Simulation summary

At the PET-OMAD-S (machine-learned potential) level, ordered Al0.5In0.5N in P2/m, No. 10 (ordering with P2/m symmetry, 67% of pairs unlike) shows an energy relative to the Pm ordering with 44% unlike pairs of 114.0 meV atom⁻¹.